r2SCAN+rVV10 run on C6H4CuN4O2 (P21/c) finished: elastic constant C46 = 5.0 GPa
r²SCAN run on LaAu3Zn2 (Cmcm) finished: elastic constant C44 = 23.2 GPa, elastic constant C55 = 23.7 GPa, elastic constant C66 = 5.1 GPa
r²SCAN run on Ca4Pd2Ag5 (P2/m) finished: elastic constant C11 = 95.6 GPa, elastic constant C12 = 40.1 GPa, elastic constant C13 = 40.1 GPa, elastic constant C22 = 68.1 GPa, elastic constant C23 = 46.7 GPa, elastic constant C33 = 80.0 GPa
r2SCAN+rVV10 run on PtC10N2H8Cl2F2 (P-1) finished: elastic constant C44 = 6.5 GPa, elastic constant C55 = 6.0 GPa, elastic constant C66 = 5.0 GPa, elastic constant C14 = -0.4 GPa, elastic constant C15 = 0.3 GPa, elastic constant C16 = 2.4 GPa
r²SCAN run on BaNiIrZn (R3m) finished: elastic constant C11 = 182 GPa, elastic constant C12 = 86.8 GPa, elastic constant C13 = 26.9 GPa, elastic constant C33 = 113 GPa, elastic constant C44 = 7.5 GPa, elastic constant C14 = 6.8 GPa
r²SCAN run on Ni8SiAs2 (C2/m) finished: elastic constant C44 = 65.0 GPa, elastic constant C55 = 29.7 GPa, elastic constant C66 = 58.5 GPa, elastic constant C15 = -21.5 GPa, elastic constant C25 = 19.3 GPa, elastic constant C35 = 22.0 GPa
r²SCAN run on ScNiAs (F-43m) finished: elastic constant C11 = 222 GPa, elastic constant C12 = 79.7 GPa, elastic constant C44 = 78.7 GPa
r²SCAN run on Sr5Al5Ge (P-6m2) finished: elastic constant C11 = 70.2 GPa, elastic constant C12 = 23.2 GPa, elastic constant C13 = 22.4 GPa, elastic constant C33 = 74.9 GPa, elastic constant C44 = 21.9 GPa
r2SCAN+U run on MgV3O8 (P21/c) finished: elastic constant C46 = -14.6 GPa
r2SCAN+U run on Ni2HfGeO6 (R3) finished: elastic constant C15 = -13.5 GPa
r2SCAN+U run on CaLaCrTiO6 (Pc) finished: elastic constant C46 = 2.2 GPa
r2SCAN+U run on NaBi2FeO6 (R3) finished: elastic constant C11 = 204 GPa, elastic constant C12 = 103 GPa, elastic constant C13 = 68.9 GPa, elastic constant C33 = 130 GPa, elastic constant C44 = 51.5 GPa, elastic constant C14 = -3.3 GPa
r2SCAN+rVV10 run on C14H18 (P21/c) finished: elastic constant C44 = 7.9 GPa, elastic constant C55 = 9.2 GPa, elastic constant C66 = 11.6 GPa, elastic constant C15 = 0.3 GPa, elastic constant C25 = 5.2 GPa, elastic constant C35 = -4.6 GPa
r²SCAN run on Sr5Ag4Zn (P4/mmm) finished: elastic constant C11 = 50.5 GPa, elastic constant C12 = 21.7 GPa, elastic constant C13 = 20.8 GPa, elastic constant C33 = 51.0 GPa, elastic constant C44 = 15.7 GPa, elastic constant C66 = 16.5 GPa
r²SCAN run on Sc8C3OSe4 (R-3m) finished: elastic constant C11 = 234 GPa, elastic constant C12 = 66.3 GPa, elastic constant C13 = 65.3 GPa, elastic constant C33 = 237 GPa, elastic constant C44 = 90.6 GPa, elastic constant C14 = -6.5 GPa
r²SCAN run on CaRhZn (Imma) finished: elastic constant C11 = 117 GPa, elastic constant C12 = 50.5 GPa, elastic constant C13 = 88.5 GPa, elastic constant C22 = 174 GPa, elastic constant C23 = 72.4 GPa, elastic constant C33 = 139 GPa